Computed values

| Formula | Symmetry | System | Theory | Remark | Result |
|---|---|---|---|---|---|
| aqueous half-reaction [NiCl3(H2O)3] + e⁻ ⇌ [NiCl3(H2O)3]⁻ | - | - | ωB97M-V/SMD//B3LYP-D4 with no outer waters and a literature proton hydration energy | this method missed its lab check; the method's mean absolute error on like measurements is 0.49 V; spin-contaminated | standard potential E° vs. SHE 2.29 V |
| a-Si3N4 surface bearing 4.3 NH2 groups and 4.3 NH groups per nm² | - | reaction N-H* + MoOF4 → N-MoF4(OH)*, 1.16 nm² periodic slab model | r2SCAN+rVV10 | this method missed its lab check on barriers; a higher saddle may lie on the way; an electron probably moves on adsorption; its edge-sharing tetrahedra may be unusually reactive; one patch of a glass that a learned potential made; the saddle may be that of another motion; the slab has a lower form | activation barrier from the adsorbed state 1.32 eV |
| the aqueous cleavage of the Si-Si bond of Si(OH)-Si at a corner of a ten-atom cage cut from silicon and capped with H, as on a (111) face (a cluster model of silicon) by water | - | 3 further explicit waters, in pure water, associative path | ωB97M-V/SMD//B3LYP-D4 | this method missed its lab check; the vibrations don't confirm a saddle | Gibbs free energy difference ΔG at 25 °C of transition state 1 (Si-O formation accompanied by H transfer) with respect to the sum of the isolated reactants 97.0 kJ mol⁻¹ |
| gas-phase protonolysis TS for SiF4 + HI → SiF3I + HF | - | S = 0 pathway | ωB97X-D3(BJ) | - | absolute frequency of the imaginary mode 483 cm^-1; Hirshfeld charge of the first reactant fragment -0.07 e |
| amorphous SiCN:H with a hydrogen content of 39 at.% (simulation cell Si36N22C28H54) | - | one Ar atom, TS structure at the bottleneck window of one cell, a ring made up of 13 Si, 10 C and 3 N, centered 1.73 Å from the nearest atom of the guest-free glass, shortest contact r(Ar···H) = 2.40 Å | r2SCAN+rVV10 | the glass is a bond-switching model; the top is approximate, as no saddle converged | ω_harm of the guest (highest mode, fixed host) 190 cm^-1; 2nd highest guest harmonic frequency in the frozen-host approximation 130 cm^-1 |
| short-circuited TiN(111)/Al0.67Sc0.33N(0001)/TiN(111) capacitor with a wurtzite film and Ti-terminated electrodes | - | 8 cation planes thick, ordered alloy with zigzag chains of the rarer cation, at -1% biaxial strain, rock-salt TiN strained to fit the film, abrupt single-domain model | r2SCAN+rVV10 | not checked against measurements; the electrode is strained by up to 6.5% | out-of-plane E-field in the film (negative if depolarizing) 6.3 MV/cm |
| one Pb atom on free-standing pristine hexagonal bilayer SiO2 | - | - | r2SCAN+rVV10 | not checked against measurements | penetration barrier through the sheet from the landing site 1.92 eV |
| single Cu adatom on a coherently strained Nb bilayer on a substrate of Mo(110) | - | - | RPBE | the same calculation in r2SCAN+rVV10 missed its lab check on metal adatoms; the added element's arrangement is assumed | energy of adsorption from the free atom (negative for stable adsorption) -3.008 eV |
| gas-phase reaction Zr(NMe2)4 + NH3 → Zr(NH2)(NMe2)3 + HNMe2 | - | - | PBE0-D3(BJ) | - | transition-state imaginary wavenumber (magnitude) 1204 cm^-1; transition-state N-H bond length (bond being broken) 1.270 angstrom; transition-state Zr-N bond length (bond being broken) 2.298 angstrom; forming N-H bond length in the transition state 1.314 angstrom; forming Zr-N bond length in the transition state 2.328 angstrom |
| gaseous SnMe2(OMe)2⁻ | - | doublet, anion of: dimethoxodimethyltin | ωB97X-D3(BJ) | - | smallest tin–carbon internuclear separation (central atom to ligand) 2.155 angstrom; longest centre–ligand distance r_max(Sn–C) 2.179 angstrom; distance between the central Sn atom and a coordinating O atom 2.137 angstrom; bond angle ∠(C–Sn–C) 107 deg; smallest C–Sn–O bond angle 91 deg; maximum bond angle θ(C-Sn-O) 95 deg |
| fcc Cu | - | Mn substitutional paired with a vacancy, most stable configuration on the diffusion path | RPBE | a rival form or path lies close; the same calculation in PBEsol missed its lab check | lowest principal elastic dipole moment (positive sign: defect expands the lattice) -1.7 eV; middle principal value of the elastic dipole tensor Pij (positive = expands the crystal) -0.7 eV; P1 (elastic dipole principal values ordered P1 ≥ P2 ≥ P3, positive for dilatation of the crystal) -0.2 eV |
| surface-chlorinated monoclinic HfO2(-111) (Cl coverage: 9.2 atoms/nm²) | - | reaction Hf* + 4 Cl* + 2 HI(g) → Hf vacancy + HfCl2I2(g) + 2 HCl(g) at a top Hf atom (originally bonded to 4 O and 3 Cl), in-plane supercell area: 1.31 nm2 | RPBE//r2SCAN+rVV10 | r2SCAN+rVV10 missed its lab check on which materials etch; includes the strain of a crowded layer; may include a rearrangement of the surface | overall energy of reaction per atom etched -2.14 eV |
| gas-phase reaction [InMe2(SMe)]2 → 2 InMe2(SMe) | - | - | a collision-limit estimate on PBE0-D3(BJ) | not checked against measurements | upper limit of log10 k∞ (k∞ in s⁻¹) at 200 °C 2.8; upper limit of log10 k∞ (k∞ in s⁻¹) at 300 °C 5.7; upper limit of log10 k∞ (k∞ in s⁻¹) at 400 °C 7.8 |
| hexagonal La2O3 | P-3m1 | interstitial H, net spin 1 μB at charge 0 and 0 μB at charge -1, in a metastable form at charge 0 | DD-r2SCAN | one charge is never the lowest (negative U) | (0/−1) acceptor level above the valence band 2.22 eV; (0/−1) acceptor level below the conduction band 3.81 eV |
| amorphous InGaZnO4 of low density (4.75 g/cm³) | - | Zn atom (bonded to 4 O at 1.93 to 2.08 Å), defect-free, quenched sample 1 | HSE06 on r2SCAN geometries | such values missed their lab check; a learned potential made the glass | ⁶⁷Zn quadrupole coupling constant (C_Q) 23.5 MHz |
| hydrogenated amorphous silicon-carbon alloy (a-SiC:H) with 42 at.% H (model composition Si40C44H60) | - | reaction Si-C + H2 → Si-H + H-C of one molecule with one Si-C bond, on average for 3 bonds taken as representative | r2SCAN+rVV10 | barely checked against measurements; the glass is a bond-switching model; probably about 0.2 eV too low, to judge by coupled cluster on molecules | transition state energy ETS (referenced to the free gas and pristine glass) 2.82 eV; Ea (from the molecule's lowest state next to the bond) 2.80 eV |
| interstitial O in a non-crystalline In-Ga-Zn mixed oxide (In:Ga:Zn = 4:1:1 by moles of metal) | - | mean across sites | HSE06 (relaxed in HSE06) | a learned potential made the glass; not checked against measurements, and a related check on crystals missed | (0/−1) acceptor level below the conduction band 0.40 eV; (−1/−2) double acceptor level below the conduction band 1.10 eV; (0/−2) transition level above the valence band 1.56 eV; (0/−1) acceptor level above the valence band 1.91 eV; (−1/−2) double acceptor level above the valence band 1.20 eV |
| gas-phase reaction IrOCl4⁻ → IrOCl3 + Cl⁻ | - | - | ωB97M-V//ωB97X-D3(BJ) | not checked against measurements | 0 K dissociation energy 2.50 eV |
| In-Ga-Zn oxide (amorphous, 1:1:4 metal atomic ratio) | - | O atom (bonded to 1 Ga and 3 Zn; 3.43 Å from the defect) at an O vacancy (charge 0; the missing O was bonded to 1 In, 1 Ga and 2 Zn; nearest metals Ga at 1.6 Å, Zn at 1.7 Å, In at 2.4 Å, Zn at 2.6 Å and Zn at 3.3 Å) | LAK on r2SCAN geometries | such values missed their lab check; a learned potential made the glass | NQCC C_Q for ¹⁷O 2.44 MHz |
| clean tungsten (110) surface | - | MoO2Cl2 adsorbed on a full inhibitor layer of butanal (bound by butanal → C4H7O* + ½ H2; 4.0 per nm²), less one molecule per cell,, 1.48 nm² periodic slab model | r2SCAN+rVV10 | - | d_min(Mo_molecule–O_inhibitor) 2.06 angstrom; shortest adsorbate–surface O–W distance (O of the adsorbate, W of the surface) 1.96 angstrom; height of the precursor's Mo relative to the undisturbed layer's topmost non-H atom -2.3 angstrom; q_Bader of the adsorbed molecule -1.42 e |
| Si0.5Ge0.5(100)-(2×1):H with one H per dimer atom | - | surface Ge atom (bonded to H and 2 Ge, and to Br of the adsorbate; level with the adsorbate-free surface's top heavy atom) beside reacted Br2 (split into Br (on Ge) and Br (on Si)), θ = 0.82 nm⁻² | r2SCAN+rVV10 | one random arrangement of the alloy; other products may be lower | d_Ge-H 1.53 angstrom; internuclear distance of the germanium-germanium bond 2.42 angstrom; Ge–Br bond length to the adsorbate 2.34 angstrom |
| monoclinic ZrO2(-111), hydroxylated (4.5 bridging OH per nm²) | - | reaction [C2H5O]* + MoO2Cl2 → Cl* + [C2H5O]MoO2Cl at a full inhibitor layer of ethanol (bound by EtOH + OH* → C2H5O* + H2O; 4.5 per nm²), less one molecule per cell,, in-plane cell area 1.33 nm², pressure of the gas 10 Pa | transition-state theory on optB88-vdW//r2SCAN+rVV10 | not checked against measurements; no saddle was found; the products lie above the transition state; with estimated vibrations | log10 of the net rate per site in s⁻¹ at 250 °C, ignoring competing reactions 3.7; log10 of the net rate per site in s⁻¹ at 400 °C, ignoring competing reactions 4.2; log10 of the net rate per site in s⁻¹ at 550 °C, ignoring competing reactions 4.1 |
| RhCl(CO)* dissociation into RhCl* and CO* on Cl-precovered Rh(111) (3.0 Cl/nm²) | - | periodic surface cell of 1.01 square nanometres | r2SCAN+rVV10//rev-vdW-DF2 | this method puts whole depositions too far uphill; the slab's lower magnetic state isn't used | ΔE_rxn (species adsorbed separately) 0.58 eV |
| monoclinic HfZrO4 | Pc | Hf-site Mn, spin-polarized, total moment 3 μB at charge state 0 and 4 μB at charge state -1 | DD-r2SCAN | such values missed their lab check | PL FWHM (0 K, electron capture, initial charge 0) 0.66 eV |
| bare NiSi(010), in the setting Pnma, whose b is the shortest axis | - | surface Ni atom (bonded to 6 Si, and to Ti of the adsorbate; 1.2 Å below the adsorbate-free surface's top heavy atom; one of 2 alike) beside reacted TiCl4 (split into Cl3Ti (on Ni and Si) and Cl (on Si)), coverage 0.89 per nm² | r2SCAN on r2SCAN+rVV10 geometries | the thin slab distorts; the surface is metastable, as it has a lower form; other products may be lower | Q_Bader of Ni (ground state) -0.47 e; Ni Bader charge (core-hole state, incl. hole charge) -0.11 e; highest minus lowest initial-state Ni 2p3/2 core-level shift (CLS) among like atoms 0.13 eV |
| Na and Al co-doped wurtzite ZnO (8.33% and 8.33% of cation sites, respectively) | - | no applied stress, one SQS realization with cell contents Zn40Na4Al4O48, uniformly poled (one domain) | DFT (PBEsol) | not checked against measurements | stress-form piezoelectric constant (e33) 1.24 C/m²; stress-form piezoelectric constant (e31) -0.54 C/m²; stress-form piezoelectric constant (e15) -0.45 C/m²; substrate-clamped piezoelectric coefficient (e31,f) -1.20 C/m² |
| In-Ga-Zn oxide (amorphous, 2:1:2 metal atomic ratio) | - | O atom (bonded to 1 In, 1 Ga and 1 Zn at 1.88 to 2.09 Å), defect-free, melt-quenched sample 1 | HSE06 on r2SCAN geometries | such values missed their lab check; a learned potential made the glass | NQCC C_Q for ¹⁷O 4.45 MHz |
| loss of one F atom from adsorbed CF3 to the Co(0001) surface, leaving CF2* and F* | - | - | harmonic transition-state theory on RPBE//rev-vdW-DF2 | - | log10 of the rate constant of the forward reaction in s⁻¹ at 200 °C 9.8; log10 of the rate constant of the forward reaction in s⁻¹ at 300 °C 10.4; log10 of the rate constant of the forward reaction in s⁻¹ at 400 °C 10.8; log10 of the reverse rate coefficient in s⁻¹ per surface site at 300 °C, for unit coverages of the reacting species 6.1 |
| dried non-crystalline SiO2 with strained, surface-exposed Si and free OH at an areal density of 1.4 nm⁻² | - | C atom (bonded to 2 H and 2 C) of intact adsorbed (2,4-dimethylpentadienyl)(ethylcyclopentadienyl)ruthenium, θ = 0.69 nm⁻² | r2SCAN ΔSCF on r2SCAN+rVV10 geometries | not checked against measurements; one small patch, and a learned potential made the glass; the surface is metastable, as it has a lower form | core-level C 1s binding-energy shift (relative to C bonded to 2 H and 2 C in gaseous Ru(EtCp)(dmpd)) 1.74 eV; initial-state part of the C 1s shift (relative to C bonded to 2 H and 2 C in gaseous Ru(EtCp)(dmpd)) 2.22 eV; final-state (screening) part of the C 1s shift (relative to C bonded to 2 H and 2 C in gaseous Ru(EtCp)(dmpd)) -0.48 eV |
| zincblende InAs | F-43m | Pt interstitial defect | HSE06 hybrid DFT | a lower state may be missing; a further charge may be stable; this method missed its lab check | maximum stable charge state, q_max 1 e; lowest thermodynamically stable charge state 0.00 e |
| 3C-SiC | - | Ta interstitial defect | r2SCAN meta-GGA | this charge state isn't settled | nearest-neighbour Ta–C distance, charge state +1 1.91 angstrom |
| W at the coincidence interface of Ir(111) with O-terminated α-quartz SiO2(0001) | - | one solute atom per 0.83 nm², matched at 13:4 surface cells, rotated by 13.9°, SiO2 strained by -0.4% and -0.4% | DFT (PBEsol) | the same calculation in r2SCAN missed its lab check; an idealized interface, with no sites tried inside the SiO2; the partner has distorted; the fracture surfaces are metastable; the bare oxygen-rich face may have a lower form | effect of solute on work of separation, per solute atom, Rice-Wang (positive = cohesion-enhancing, negative = embrittling), Ir-side fracture surface carrying the solute 0.86 eV |